The neutral scandium vacancy (V_Sc) in ScPd5Si (P4/mmm) (28-atom supercell, elemental reference states) was studied in PBEsol, where its defect formation enthalpy ΔHf equals 5.4 eV.
The neutral copper vacancy (V_Cu) in Hf4PdCu (Cmmm) (36-atom supercell, elemental reference states) was studied in HSE06 (remark: doubtful: it includes the strain energy of another functional's geometry), where its defect formation enthalpy ΔHf equals 1.3 eV.
Within PET-OMAD-S (machine-learned potential), a (0001) slab of TiZn3 (P63/mmc) (4.3 Å thick film) is found to have a specific surface energy of 1.5 J m-2.
Within r2SCAN+SOC, a (11-20) slab of AuGa (P63/mmc) (9.6 Å thick film) (remark: doubtful: it includes the strain energy of another functional's geometry) is found to have a specific surface energy of 0.9 J m-2.
Within r2SCAN, the neutral zinc vacancy (V_Zn) (site 3 of 3) in Hf4NbZn5 (P4/mmm) (40 atoms per supercell) is found to have a mean outward relaxation of the nearest neighbours around the defect of -0.048 Å and a maximum atomic displacement in the host lattice of 0.098 Å.
The (101) surface of YbPb (P4/mmm) (8.3 Å film) was studied in r2SCAN, where its slab thickness d between the centres of the outermost atoms equals 5.761 Å.
Within r2SCAN, Na2SnGeF4Br2 (Pm) (remark: doubtful) is found to have a harmonic average of the effective mass of holes over crystal directions of 1.827 m0.
A neutral iridium-on-magnesium antisite (Ir_Mg) (next to 2 Ir and 7 Mg) in Mg6Ir (Cmcm) (42 atoms per supercell) was studied in mBEEF, where its average DOS within approximately ±0.4 eV of the Fermi level equals 0.445 states/eV per atom.